DFT results

Within RPBE ΔSCF on r2SCAN+rVV10 geometries, a C atom (bonded to H and 2 C, and to Ru of the surface) of intact adsorbed MgCp2 on Ru(0001)-p(2×2)-O (θ = 1/4, hcp sites) (adsorbed at a surface density of 0.99 × 10¹⁴ per cm²) (remark: not checked against measurements; partly dissociated, with a bond stretched by over 18%) is found to have a core-level C 1s binding-energy shift (relative to C bonded to H, 2 C and Mg in gaseous MgCp2, after adding the adsorbate-free surface's work function) of -1.34 eV.
Within r2SCAN ΔSCF on r2SCAN+rVV10 geometries, a C atom (bonded to H, 2 C and Mg; one of 5 alike) of intact adsorbed MgCp2 on hydroxyl-terminated α-Al$_2$O$_3$(0001) at a bridging OH coverage of 15.3 nm⁻² (adsorbed at a surface density of 0.73 × 10¹⁴ per cm²) (remark: not checked against measurements; partly dissociated, with a bond stretched by over 18%) is found to have a C 1s binding energy shift relative to C bonded to H, 2 C and Mg in gas-phase MgCp2 of -2.17 eV, an initial-state part of the C 1s shift (relative to C bonded to H, 2 C and Mg in gaseous MgCp2) of -1.36 eV and a final-state (screening) part of the C 1s shift (relative to C bonded to H, 2 C and Mg in gaseous MgCp2) of -0.81 eV.
A C atom (bonded to 3 H and N; one of 6 alike) of intact adsorbed Sn(NMe2)4 on bare RuAl(110) (coverage 1.00 per nm²) was studied in r2SCAN ΔSCF on r2SCAN+rVV10 geometries (remark: not checked against measurements; partly dissociated, with a bond stretched by over 18%; at best metastable, as a reacted form is lower), where its C 1s BE shift vs. C bonded to 3 H and N in Sn(NMe2)4(g) (WF of adsorbate-free surface added) equals -1.14 eV, its initial-state C 1s binding-energy shift vs. C bound to 3 H and N in Sn(NMe2)4(g), with the adsorbate-free surface's work function added equals 1.04 eV and its final-state (screening) part of the C 1s shift (relative to C bonded to 3 H and N in gaseous Sn(NMe2)4, after adding the adsorbate-free surface's work function) equals -2.18 eV.
A C atom (in CH3Ga; bonded to 3 H and Ga) of reacted GaMe3 (split into CH3Ga (on Al and N) and 2 × CH3 (on Al)) on bare (10$\bar{1}$0) face of AlN (adsorbed at a surface density of 1.08 × 10¹⁴ per cm²) was studied in r2SCAN ΔSCF on r2SCAN+rVV10 geometries (remark: not checked against measurements; other products may be lower), where its C 1s core-electron binding energy shift (ΔCEBE) from C attached to 3 H and one Ga in gaseous Me3Ga equals -0.07 eV, its initial-state part of the C 1s shift (relative to C bonded to 3 H and Ga in gaseous GaMe3) equals 1.24 eV and its final-state (screening) part of the C 1s shift (relative to C bonded to 3 H and Ga in gaseous GaMe3) equals -1.31 eV.
Within RPBE ΔSCF on r2SCAN+rVV10 geometries, a C atom (in C2H6NSi; bonded to 3 H and N; one of 2 alike) of reacted SiH3(NMe2) (split into C2H6NSi (on Rh) and 3 × H (on Rh)) on bare Rh(111) (coverage 1.01 per nm²) (remark: not checked against measurements; other products may be lower; the hole is probably overscreened in this small cell; a charge-transfer final state, so the main line may lie higher) is found to have a core-level C 1s binding-energy shift (relative to C bonded to 3 H and N in gaseous SiH3(NMe2), after adding the adsorbate-free surface's work function) of -0.65 eV.
Within r2SCAN ΔSCF on r2SCAN+rVV10 geometries, a C atom (bonded to H, 2 C and Y; one of 12 alike) of intact adsorbed Y(MeCp)3 on (101)-oriented α-cristobalite SiO$_2$ with a single-silanol surface concentration of 4.9 × 10¹⁴ cm⁻² (adsorbed at a surface density of 0.61 × 10¹⁴ per cm²) (remark: not checked against measurements) is found to have a core-level C 1s binding-energy shift (relative to C bonded to H, 2 C and Y in gaseous Y(MeCp)3, 1.41, 1.42 and 2.65 Å from its heavy neighbours) of -0.38 eV, an initial-state part of the C 1s shift (relative to C bonded to H, 2 C and Y in gaseous Y(MeCp)3, 1.41, 1.42 and 2.65 Å from its heavy neighbours) of 0.17 eV and a final-state (screening) part of the C 1s shift (relative to C bonded to H, 2 C and Y in gaseous Y(MeCp)3, 1.41, 1.42 and 2.65 Å from its heavy neighbours) of -0.55 eV.
Within r2SCAN ΔSCF on r2SCAN+rVV10 geometries, a C atom (bonded to O and Co, and to 3 Mo of the surface; one of 2 alike) of intact adsorbed CoCp(CO)2 on Mo(110), with half a layer of O in threefold hollows (2×1) (coverage 0.89 per nm²) (remark: not checked against measurements) is found to have a C 1s core-level shift relative to C bonded to O and Co in gas-phase CoCp(CO)2, after adding the work function of the adsorbate-free surface of -2.91 eV, an initial-state part of the C 1s shift (relative to C bonded to O and Co in gaseous CoCp(CO)2, after adding the adsorbate-free surface's work function) of 0.73 eV and a final-state (screening) part of the C 1s shift (relative to C bonded to O and Co in gaseous CoCp(CO)2, after adding the adsorbate-free surface's work function) of -3.64 eV.
Within r2SCAN ΔSCF on r2SCAN+rVV10 geometries, a C atom (bonded to N and 2 C) of intact adsorbed aniline on hydroxylated wz-ZnO(0001) (5.6 μ-OH nm⁻²) (adsorbed at a surface density of 0.92 × 10¹⁴ per cm²) (remark: not checked against measurements; the slab has an unscreened polarization field; a bond of the surface opens) is found to have a C 1s binding energy shift vs. C bound to N and 2 C in gaseous aniline of -1.57 eV, an initial-state part of the C 1s shift (relative to C bonded to N and 2 C in gaseous aniline) of -0.09 eV and a final-state (screening) part of the C 1s shift (relative to C bonded to N and 2 C in gaseous aniline) of -1.48 eV.
A C atom (in C5H3F6O2; bonded to H and 2 C) of reacted hexafluoroacetylacetone (enol) (turned into C5H3F6O2 (with H from the slab, on Si)) on Si(111), with one H on each top Si atom (coverage 0.87 per nm²) was studied in HSE06 ΔSCF on r2SCAN+rVV10 geometries (remark: not checked against measurements; other products may be lower), where its chemical shift ΔE$_b$ of the C 1s binding energy relative to the C site bonded to H and 2 C in gas-phase hfacH equals -2.35 eV.
A C atom (bonded to 3 H and C; one of 2 alike) of intact adsorbed iPrOH on bare CoSi2(111), ending in a Si-Co-Si trilayer (coverage 0.91 per nm²) was studied in RPBE ΔSCF on r2SCAN+rVV10 geometries (remark: not checked against measurements; the hole is probably overscreened in this small cell), where its core-level C 1s binding-energy shift (relative to C bonded to 3 H and C in gaseous iPrOH, after adding the adsorbate-free surface's work function) equals 0.11 eV.
A C atom (bonded to 4 Si at 1.78 to 1.87 Å; 2.7 Å from the defect's centre; 1.6 Å into the 4H-SiC from the interface at the Si face (0001) of 4H-SiC) at interstitial H (charge -1; 0.6 Å into the amorphous SiO2 from the interface at the Si face (0001) of 4H-SiC) in a stack of SiO$_2$ on the {0001} faces of 4H-SiC was studied in r2SCAN ΔSCF on HSE06 geometries (remark: atoms' shifts narrowly missed their lab check; one small model of the interface), where its change in the same atom's C 1s binding energy on introducing the defect equals 0.06 eV.
Within PBEsol ΔSCF on r2SCAN+rVV10 geometries, a C atom (in C2H4; bonded to 2 H and C, and to Si of the surface) of reacted C2H4 (inserted into a surface Si-N bond) on a-Si$_3$N$_4$ surface at coverages of 4.3 nm⁻² for NH$_2$ and 4.3 nm⁻² for NH (adsorbed at a surface density of 0.86 × 10¹⁴ per cm²) (remark: not checked against measurements; one small patch, and a learned potential made the glass; the surface is metastable, as it has a lower form; other products may be lower) is found to have a C 1s core-level shift with respect to C bound to 2 H and another C in gaseous C$_2$H$_4$ of -2.93 eV.
A C atom (in CH3Ga; bonded to 3 H and Ga) of reacted GaMe3 (split into CH3Ga (on W) and 2 × CH3 (on W)) on adsorbate-free W (110) facet (adsorbed at a surface density of 0.88 × 10¹⁴ per cm²) was studied in PBEsol ΔSCF on r2SCAN+rVV10 geometries (remark: not checked against measurements; other products may be lower), where its chemical shift ΔE$_b$ of the C 1s core level, vacuum-referenced by adding the adsorbate-free surface's work function, relative to C bound to 3 H and Ga in an isolated Ga(CH3)3 molecule equals -1.04 eV.
A C atom (bonded to 3 H and C) of intact adsorbed acetic acid on clean m-HfO$_2$(001) (adsorbed at a surface density of 0.95 × 10¹⁴ per cm²) was studied in r2SCAN ΔSCF on r2SCAN+rVV10 geometries (remark: not checked against measurements; the surface is metastable, as it has a lower form; at best metastable, as a reacted form is lower; a bond of the surface opens), where its C 1s core-level shift with respect to C bound to 3 H and another C in gaseous AcOH equals -1.11 eV, its initial-state contribution to the C 1s core-level shift relative to C bonded to 3 H and C in gas-phase AcOH equals 0.16 eV and its C 1s BE shift due to final-state effects (ref. C bound to 3 H and C in AcOH vapour) equals -1.27 eV.
Within r2SCAN ΔSCF on r2SCAN+rVV10 geometries, a C atom (bonded to 3 H and C; one of 3 alike) of intact adsorbed InEt3 on non-crystalline InGaZnO$_4$ carrying 6.9 OH per nm² of surface (adsorbed at a surface density of 0.86 × 10¹⁴ per cm²) (remark: not checked against measurements; one small patch, and a learned potential made the glass; the surface is metastable, as it has a lower form) is found to have a core-level C 1s binding-energy shift (relative to C bonded to 3 H and C in gaseous InEt3) of -1.05 eV, an initial-state part of the C 1s shift (relative to C bonded to 3 H and C in gaseous InEt3) of -0.01 eV and a final-state (screening) part of the C 1s shift (relative to C bonded to 3 H and C in gaseous InEt3) of -1.04 eV.
Within PBEsol ΔSCF on r2SCAN+rVV10 geometries, a C atom (in C5H5; bonded to H and 2 C, and to Ni of the surface; one of 4 alike) of reacted MgCp2 (split into C5H5Mg (on Ni) and C5H5 (on Ni and Si)) on pristine (010) facet of Pnma NiSi (smallest lattice constant b) (adsorbed at a surface density of 0.89 × 10¹⁴ per cm²) (remark: not checked against measurements; the thin slab distorts; the surface is metastable, as it has a lower form; other products may be lower) is found to have a core-level C 1s binding-energy shift (relative to C bonded to H, 2 C and Mg in gaseous MgCp2, after adding the adsorbate-free surface's work function) of -0.86 eV.
Within PBEsol ΔSCF on r2SCAN+rVV10 geometries, a C atom (bonded to 3 H and Si; one of 3 alike) of intact adsorbed SiMe3Cl on Ir(111), with a quarter layer of O in fcc hollows (2×2) (coverage 0.98 per nm²) (remark: not checked against measurements; at best metastable, as a reacted form is lower; the hole is probably overscreened in this small cell) is found to have a C 1s core-electron binding energy shift (ΔCEBE) from C attached to 3 H and one Si in an isolated Si(CH3)3Cl molecule after adding the work function of the surface without adsorbate of -0.38 eV.
Within RPBE ΔSCF on r2SCAN+rVV10 geometries, a C atom (bonded to 2 C and N) of intact adsorbed aniline on adsorbate-free Cu (111) facet (adsorbed at a surface density of 1.14 × 10¹⁴ per cm²) (remark: not checked against measurements) is found to have a core-level C 1s binding-energy shift (relative to C bonded to N and 2 C in gaseous aniline, after adding the adsorbate-free surface's work function) of -0.89 eV.
Within PBEsol ΔSCF on r2SCAN+rVV10 geometries, a C atom (bonded to H and 2 O, and to Si of the surface) of intact adsorbed HCOOH on bare C54-phase TiSi$_2$(001) (adsorbed at a surface density of 0.64 × 10¹⁴ per cm²) (remark: not checked against measurements; the thin slab distorts; the surface is metastable, as it has a lower form) is found to have a ΔBE(C 1s) vs. C bonded to H and 2 O in HCOOH(g) (adsorbate-free surface work function added) of -4.58 eV.
Within PBEsol ΔSCF on r2SCAN+rVV10 geometries, a C atom (in C2H5S, which has no bond to the surface; bonded to 3 H and C) of the adsorbed product of the step OH* + EtSH → SEt* + H2O on hydroxylated MgO(111), with 13.1 bridging OH per nm² (coverage 1.09 per nm²) (remark: not checked against measurements; the product may have lower forms) is found to have an E$_b$(C 1s) − E$_b$(1s of C bonded to 3 H and C in gaseous EtSH) of -2.70 eV.
A C atom (in C2H5; bonded to 2 H and C, and to Si of the surface) of reacted AlEt3 (split into C4H10Al (on Ge) and C2H5 (on Si)) on Si$_{0.5}$Ge$_{0.5}$(100)-p(2×2) (clean, asymmetric-dimer model) (adsorbed at a surface density of 0.82 × 10¹⁴ per cm²) was studied in HSE06 ΔSCF on r2SCAN+rVV10 geometries (remark: not checked against measurements; one random arrangement of the alloy; other products may be lower), where its XPS chemical shift of C 1s with respect to C bound to 2 H, C and Al in gaseous triethylaluminium equals -0.59 eV.